Simulation summary

With r2SCAN+D3(BJ), we obtain for a two-dimensional (2D) nanosheet of MoSSe (space group Pnnm) (2 layers thick) (remark: doubtful) a conduction-band effective mass of 0.47 m0.
Calculations on a neutral F interstitial defect (F_{i}) in Bi3SbSe3Te3 (space group Cm) (periodic cell with 30 atoms) with r2SCAN+D3(BJ) yield a max. displacement of host atoms of 0.574 Å.
Calculations on the (001) surface of IrIn2O6 (space group P42/mnm) (14.7 Å film) with HSE yield a magnetization M of 0.3 μ_B/atom.
With GGA-PBEsol, we obtain for Zr6GeSb2 (space group P-62m) a bulk modulus B of 126 GPa.
With PET-OMat-S (machine-learned potential), we obtain for intermetallic FePd2Mn3Ni9 (space group Imm2) a transverse sound velocity vt of the polycrystalline aggregate of 2.770 km/s and an elastic-constant Debye temperature TD of 403.0 K.
Calculations on the (111) surface of Ir3Rh (space group Pm-3m) (17.6 Å film) with r²SCAN yield a WF of 5.4 eV.
Calculations on the (001) face of intermetallic Rh5CuAl6 (space group Immm) (t_film = 6.4 Å) with r2SCAN+rVV10+SOC yield a theoretical band gap of 0.0 eV.
With PET-OMat-S (machine-learned potential), we obtain for intermetallic BaCaZnBi2 (space group Cmc2_1) a bulk modulus B of 31 GPa.
Calculations on a neutral Se vacancy (site 2 of 2) in MnCr2GeSe6 (space group R3) (30-atom cell, from the pure elements) with r2SCAN+rVV10 (remark: doubtful: it includes the strain energy of another functional's geometry) yield a formation energy E_f of 1.8 eV.
With GGA-PBEsol, we obtain for Cd substituting for Ag (13-fold site) in Ag2Cu3 (space group P4/nmm) (1 in 16) a ΔE_sub of -0.2 eV.
Calculations on a neutral Sc-on-Y antisite in YScGe2 (space group Pmc21) (32-atom cell) with DFT-LDA yield a N(E) within ~0.4 eV of EF of 0.526 states/eV per atom.
With r2SCAN+rVV10, we obtain for the (111) face of potassium nickel fluoride K2NiF6 (space group Fm-3m) (t_film = 14.0 Å) an ionization potential (IP) of 8.1 eV.